Calculations on Pb2CdO2ICl in Cm with LDA yield a vL (polycrystal) of 2.525 km s⁻¹, a polycrystalline transverse sound velocity of 1.360 km s⁻¹ and a Debye temperature from elastic wave velocities of 160.3 K.

With PBEsol, we obtain for Hf5NbAu2 in P-4m2 a vL (polycrystal) of 4.115 km s⁻¹, a polycrystalline transverse sound velocity of 2.267 km s⁻¹ and a Debye temperature from elastic wave velocities of 281.0 K.

Calculations on HfZrTa2Si2 in Fmm2 with PBEsol yield a vL (polycrystal) of 5.522 km s⁻¹, a polycrystalline transverse sound velocity of 3.285 km s⁻¹ and a Debye temperature from elastic wave velocities of 421.6 K.

With MACE-MPA-0 (machine-learned potential), we obtain for CaYPdAg in F-43m a vL (polycrystal) of 3.760 km s⁻¹, a polycrystalline transverse sound velocity of 1.936 km s⁻¹ and a Debye temperature from elastic wave velocities of 226.5 K.